Calculated properties

Within r²SCAN+rVV10, a free-standing (001) slab of polar orthorhombic (Pca21) ZrO2 with 2 cation layers (polar axis ∥ c, H2O coverage of 2 per 27 Å² cell on each face, face signs from as-cut P) (remark: not checked against measurements; the film left that phase as it relaxed, and what it became depends on the search; sensitive to the arrangement of H; the k-mesh can miss a band edge) is found to have an ionization potential of the positively poled surface of 5.27 eV, an ionization potential of the negatively polarized surface of 5.26 eV, a χ (P⁺ surface) of 0.71 eV, an EA of the negatively polarized surface of 0.71 eV and a theoretical Eg (counting any surface states) of 4.55 eV.
Within one-shot HSE06 on r²SCAN+rVV10 orbitals and geometries, a free-standing (001) film of 6 cation layers cut from tetragonal (P42/nmc) Hf0.5Zr0.5O2 (indexed on a 3.6 × 3.6 × 5.2 Å cell, Hf and Zr in alternate planes, with 1 × (O added as a peroxide) on each face per 26 Å² cell) (remark: this method missed its lab check; the k-mesh can miss a band edge) is found to have an E_vac − E_VBM(bulk) averaged over both surfaces of 8.92 eV.
a free-standing (001) film of 6 cation layers cut from monoclinic (P21/c) HfO2 (in-plane lattice relaxed, with areas as cut, bare) was studied in one-shot HSE06 on r²SCAN+rVV10 orbitals and geometries (remark: this method missed its lab check; the k-mesh can miss a band edge), where its E_vac − E_VBM(bulk) averaged over both surfaces equals 8.79 eV.
Within one-shot HSE06 on r²SCAN+rVV10 orbitals and geometries, a free-standing (110) film of 4 cation layers cut from anatase (I41/amd) TiO2 (bare) (remark: this method missed its lab check; the k-mesh can miss a band edge) is found to have an E_vac − E_VBM(bulk) averaged over both surfaces of 7.81 eV.